Simulation summary

compound, system, theory, remark, result
the Σ3 (110) twist grain boundary in CsCl-type IrAl, -, PBEsol with spin–orbit coupling + Landauer transport, the same calculation in r2SCAN missed its lab check on pure metals' clean boundaries, specific resistance 10.0 fΩ m²; mean electron reflection probability 75.3 %; Landauer conductance per area 0.07525 ×10¹⁵ S/m²
bare Mo(110), "reaction C6H13* + H2 → C6H14 + H* at a full inhibitor layer of hexanethiol (bound by HexSH → C6H13* + S* + ½ H2; 2.6 per nm²), 1.54 nm² cell", r²SCAN+rVV10, this method missed its lab check on layers' densities and losses, activation barrier (from the adsorbed state) 0.17 eV; transition-state energy (relative to the separated reactants) 0.11 eV; largest barrier from a minimum on the path itself 1.15 eV; reaction energy (from the separated reactants to the adsorbed products) -0.81 eV; reaction energy (from the separated reactants to the separated products) -0.15 eV; desorption energy of the gaseous product 0.66 eV